HISS predicts that P vacancy near the interface of coherently strained In0.5Ga0.5As on InP(001) (8.2 Å from interface 1 on the InP side, site with 4 In neighbors) (remark: one site in one model; shallow levels aren't counted) has a charge state with minimum formation energy at the In0.5Ga0.5As VBM of 1 e and a favored charge state under n-type-limit conditions, EF = EC of In0.5Ga0.5As of -1 e.